Simulation summary

- O vacancy occupied by a single H atom in amorphous In-Ga-Zn-O (In:Ga:Zn = 2:1:3), mean across sites: DD-PBE0 (remark: a learned potential made the glass; not checked against measurements; leaves out levels buried in the valence band, so may be too shallow; some of its traps are shallow in r2SCAN, and may ionise in a larger cell) occupied Kohn-Sham defect level with respect to the conduction band edge, charge -1 -1.36 eV
- H_i in a-In-Ga-Zn-O (In:Ga:Zn = 2:1:2), mean across sites: HSE06 (remark: a learned potential made the glass; not checked against measurements; leaves out levels buried in the valence band, so may be too shallow; some of its traps are shallow in r2SCAN, and may ionise in a larger cell) filled Kohn-Sham defect level relative to the conduction band minimum (charge -1, as a hydroxyl beside two trapped electrons) -0.69 eV
- H_i in a-In-Ga-Zn-O (In:Ga:Zn = 1:3:6), mean across sites: HSE06 (relaxed in HSE06) (remark: a learned potential made the glass; not checked against measurements; leaves out levels buried in the valence band, so may be too shallow; some of its traps are shallow in r2SCAN, and may ionise in a larger cell) filled Kohn-Sham defect level relative to the conduction band minimum (charge -1, as a hydroxyl beside two trapped electrons) -1.14 eV
- H_i in a-In-Ga-Zn-O (In:Ga:Zn = 3:1:2), mean across sites: HISS (remark: a learned potential made the glass; not checked against measurements; leaves out levels buried in the valence band, so may be too shallow; some of its traps are shallow in r2SCAN, and may ionise in a larger cell) filled Kohn-Sham defect level relative to the conduction band minimum (charge -1, as a hydroxyl beside two trapped electrons) -0.99 eV
- an O vacancy in amorphous In-Ga-Zn oxide (In:Ga:Zn = 5:1:6), mean over sites: HSE06 (relaxed in HSE06) (remark: a learned potential made the glass; probably too shallow; leaves out levels buried in the valence band, so may be too shallow; some of its traps are shallow in r2SCAN, and may ionise in a larger cell) occupied Kohn-Sham defect level with respect to the conduction band edge, charge 0 -1.10 eV
- H_i in a-Ga-Zn-O (Ga:Zn = 5:1), mean across sites: HISS (remark: a learned potential made the glass; not checked against measurements; leaves out levels buried in the valence band, so may be too shallow; some of its traps are shallow in r2SCAN, and may ionise in a larger cell) filled Kohn-Sham defect level relative to the conduction band minimum (charge -1, as a hydroxyl beside two trapped electrons) -2.66 eV
- O vacancy occupied by a single H atom in amorphous In-Ga-Zn-O (In:Ga:Zn = 2:1:1), mean across sites: HSE06 (relaxed in HSE06) (remark: a learned potential made the glass; not checked against measurements; leaves out levels buried in the valence band, so may be too shallow; some of its traps are shallow in r2SCAN, and may ionise in a larger cell) occupied Kohn-Sham defect level with respect to the conduction band edge, charge -1 -0.83 eV
- interstitial H in amorphous Ga-Zn oxide (Ga:Zn = 1:1), mean over sites: HISS (remark: a learned potential made the glass; not checked against measurements; leaves out levels buried in the valence band, so may be too shallow; some of its traps are shallow in r2SCAN, and may ionise in a larger cell) filled Kohn-Sham defect level relative to the conduction band minimum (charge -1, as a hydroxyl beside two trapped electrons) -2.26 eV
- O vacancy occupied by a single H atom in amorphous In-Ga-Zn-O (In:Ga:Zn = 4:2:3), mean across sites: r2SCAN (remark: a learned potential made the glass; not checked against measurements; leaves out levels buried in the valence band, so may be too shallow; some of its traps are shallow in r2SCAN, and may ionise in a larger cell) occupied Kohn-Sham defect level with respect to the conduction band edge, charge -1 -0.18 eV
- oxygen vacancy (V_O) in amorphous indium gallium oxide with In:Ga = 2:1, mean across sites: HSE06 (remark: a learned potential made the glass; probably too shallow; leaves out levels buried in the valence band, so may be too shallow; some of its traps are shallow in r2SCAN, and may ionise in a larger cell) occupied Kohn-Sham defect level with respect to the conduction band edge, charge 0 -0.99 eV
- oxygen vacancy in amorphous In–Ga–Zn–O (In:Ga:Zn = 1:1:2), mean across sites: HISS (remark: a learned potential made the glass; leaves out levels buried in the valence band, so may be too shallow; some of its traps are shallow in r2SCAN, and may ionise in a larger cell) occupied Kohn-Sham defect level with respect to the conduction band edge, charge 0 -2.04 eV
- vacant O site in low-density amorphous InGaZnO₄ (mass density 5.53 g/cm³), mean across sites: HISS (remark: a learned potential made the glass; leaves out levels buried in the valence band, so may be too shallow; some of its traps are shallow in r2SCAN, and may ionise in a larger cell) occupied Kohn-Sham defect level with respect to the conduction band edge, charge 0 -1.88 eV
- H-occupied O vacancy in amorphous In-Ga oxide with In:Ga = 1:5, mean across sites: HSE06 (relaxed in HSE06) (remark: a learned potential made the glass; not checked against measurements; leaves out levels buried in the valence band, so may be too shallow; some of its traps are shallow in r2SCAN, and may ionise in a larger cell) occupied Kohn-Sham defect level with respect to the conduction band edge, charge -1 -1.48 eV
- interstitial H in amorphous In-Ga-Zn oxide (In:Ga:Zn = 3:1:1), mean over sites: HSE06 (relaxed in HSE06) (remark: a learned potential made the glass; not checked against measurements; leaves out levels buried in the valence band, so may be too shallow; some of its traps are shallow in r2SCAN, and may ionise in a larger cell) filled Kohn-Sham defect level relative to the conduction band minimum (charge -1, as a hydroxyl beside two trapped electrons) -0.86 eV
- oxygen vacancy (V_O) in amorphous indium zinc oxide with In:Zn = 2:1, average over 7 sites, each O site surrounded by 3 In + 1 Zn: HSE06 (remark: a learned potential made the glass; probably too shallow; leaves out levels buried in the valence band; some of its traps are shallow in r2SCAN, and may ionise in a larger cell) occupied Kohn-Sham defect level with respect to the conduction band edge, charge 0 -0.56 eV
- hydrogen interstitial in a-In₂O₃, mean across sites: HSE06 (remark: a learned potential made the glass; not checked against measurements; leaves out levels buried in the valence band, so may be too shallow; some of its traps are shallow in r2SCAN, and may ionise in a larger cell) filled Kohn-Sham defect level relative to the conduction band minimum (charge -1, as a hydroxyl beside two trapped electrons) -0.48 eV